Simulation summary

Crystal; Case; Method; Remark; Result
Si(100)-(2×1), with one H on each dimer atom; band of the Si-H stretch of SiH bonded to three Si (3 modes per cell) at the reacting site after the step Si-H* + SiCl4 → Si-SiCl3* + HCl, 1.2 nm² cell; rev-vdW-DF2; the product may have lower forms; ⟨d⟩ of the stretching bonds 1.501 Å
amorphous SiO2 with 4.1 OH per nm²; band of the O-H stretch of hydrogen-bonded OH bonded to Si (one mode per cell) at the reacting site after the step O-H* + O-MoCl4* → (O)2MoCl3* + HCl (earlier: MoCl5 binds at O-H and loses Cl as HCl), 1.5 nm² cell; r2SCAN+rVV10; "one small patch, and a learned potential made the glass; the product may have lower forms"; "⟨d⟩ of the stretching bonds 0.975 Å; interatomic force constant along the bond axis, from the Cartesian Hessian 42.8 eV/Å²; length of the H···O hydrogen bond 1.76 Å"